Computed values

rhombohedral PZT 50/50 (R3m), Cr interstitial defect (Cr_i) by DFT (r2SCAN) (remark: a lower state may be missing) → unpaired electron number in the q = +1 state 3
orthorhombic tantalum(V) nitride, Cd dopant on a Ta site (Cd_Ta), Wyckoff position 8f, coordinated by 6 N at 2.09 Å on average by DFT (r2SCAN) → unpaired electron number in the q = +3 state 0.0, unpaired electron number in the q = 0 state 1, unpaired electron number in the q = -1 state 0.0, unpaired electron number in the q = -3 state 0.0
α-silicon nitride, Mn interstitial defect (Mn_i) by DFT (r2SCAN) (remark: a lower state may be missing) → unpaired electron number in the q = -3 state 2
cubic boron arsenide (F-43m), Pb dopant on a B site (Pb_B) by DFT (r2SCAN) → unpaired electron number in the q = +1 state 0.0, unpaired electron number in the q = 0 state 1, μ_Pb in the PAW sphere at defect charge state q = 0 0.04 Bohr magnetons
cubic ordered Mg0.75Cd0.25Te (P-43m), As dopant on a Te site (As_Te), ordered alloy by r²SCAN+rVV10 → unpaired electron number in the q = +1 state 0.0, unpaired electron number in the q = 0 state 1, unpaired electron number in the q = -1 state 0.0
tetragonal BaTiO3 (P4mm), As on O's site, on the 1b site with 2 Ti neighbours at a mean 2.05 Å by DFT (r2SCAN) (remark: the perfect host is probably unstable at 0 K; the spin is unsure) → unpaired electron number in the q = +7 state 0.0
wurtzite beryllium oxide, Br dopant on an O site (Br_O) by DFT (r2SCAN) → unpaired electron number in the q = +1 state 0.0, unpaired electron number in the q = 0 state 1, unpaired electron number in the q = -1 state 0.0, μ_Br in the PAW sphere at defect charge state q = 0 0.00 Bohr magnetons
MgZn7Se8 (F-43m), interstitial Cr, an ordered alloy by DFT (r2SCAN) (remark: a lower state may be missing) → unpaired electron number in the q = +2 state 4, unpaired electron number in the q = +1 state 5, μ_Cr in the PAW sphere at defect charge state q = +2 3.41 Bohr magnetons, μ_Cr in the PAW sphere at defect charge state q = +1 3.71 Bohr magnetons
cubic ordered AlSb0.75As0.25 (P-43m), Zn interstitial defect (Zn_i), ordered alloy by r²SCAN+rVV10 (remark: the spin is unsure; a lower state may be missing) → unpaired electron number in the q = +2 state 0.0, unpaired electron number in the q = +1 state 1, unpaired electron number in the q = 0 state 0.0, μ_Zn in the PAW sphere at defect charge state q = +1 0.20 Bohr magnetons
ordered Hf0.5Zr0.5O2 (Cmmm), Rh dopant on a Zr site (Rh_Zr) by DFT (r2SCAN) (remark: the spin is unsure) → unpaired electron number in the q = -5 state 0.0, μ_Rh in the PAW sphere at defect charge state q = +2 1.46 Bohr magnetons, μ_Rh in the PAW sphere at defect charge state q = +1 1.16 Bohr magnetons, μ_Rh in the PAW sphere at defect charge state q = 0 0.68 Bohr magnetons, μ_Rh in the PAW sphere at defect charge state q = -2 0.83 Bohr magnetons, μ_Rh in the PAW sphere at defect charge state q = -3 1.69 Bohr magnetons
tetragonal ordered Mg0.5Zn0.5Se (P-4m2), Te dopant on a Se site (Te_Se), ordered alloy by r²SCAN+rVV10 → unpaired electron number in the q = +1 state 1, unpaired electron number in the q = 0 state 0.0
rhombohedral aluminium fluoride, K interstitial defect (K_i) by DFT (r2SCAN) (remark: a lower state may be missing) → unpaired electron number in the q = +1 state 0.0, unpaired electron number in the q = 0 state 1